Ag4BiF7 (space group C2/m)
functional: r2SCAN+rVV10
m_e* along b: 0.51 mₑ
electron effective mass in a direction tilted 13 degrees from the a axis: 1.6 mₑ
electron m* at 13° relative to the a–b plane normal: 2.5 mₑ

NaAmMo2O8 (space group I-4)
functional: r2SCAN
m_e* in the ab plane: 18 mₑ
conduction-band effective mass along c: 41 mₑ

C12H10Cl2HgN4 (space group P-1)
functional: r2SCAN+rVV10
electron effective mass in a direction tilted 2 degrees from the a axis: 2.8 mₑ
electron effective mass at 9° from the c axis: 5.4 mₑ

SnO (space group P212121)
functional: r2SCAN
m_e* along b: 0.19 mₑ
electron effective mass m_e* along the a direction: 0.75 mₑ
conduction-band effective mass along c: 0.90 mₑ

KH2PO4 (space group P21)
functional: r2SCAN
electron effective mass in a direction tilted 10 degrees from the a axis: 0.54 mₑ
electron effective mass perpendicular to that direction: 0.52 mₑ

Nd2Be2SiO7 (space group P-42_1m)
functional: r2SCAN
m_e* in the ab plane: 0.81 mₑ
conduction-band effective mass along c: 0.96 mₑ

Ca2CePuN4 (space group P2/m)
functional: r2SCAN
m_e* along b: 5.9 mₑ
electron m* at 8° relative to the a–b plane normal: 8.2 mₑ
electron effective mass in a direction tilted 8 degrees from the a axis: 12 mₑ

Cs2KYAs2 (space group Ibam)
functional: r2SCAN+rVV10
conduction-band effective mass along c: 0.31 mₑ
electron effective mass m_e* along the a direction: 0.39 mₑ
m_e* along b: 0.56 mₑ

Y2S3 (space group R-3c)
functional: r2SCAN+rVV10
m_e* in the ab plane: 0.90 mₑ
conduction-band effective mass along c: 1.5 mₑ

Rb3UO4 (space group Cmmm)
functional: r2SCAN+U
conduction-band effective mass along c: 0.70 mₑ
electron effective mass m_e* along the a direction: 0.89 mₑ
m_e* along b: 1.0 mₑ

KPb2InBr6 (space group R3)
functional: r2SCAN+rVV10
m_e* in the ab plane: 0.89 mₑ
conduction-band effective mass along c: 1.4 mₑ

MgHPO3·6H2O (space group R3)
functional: r2SCAN+rVV10
m_e* in the ab plane: 0.66 mₑ
conduction-band effective mass along c: 1.2 mₑ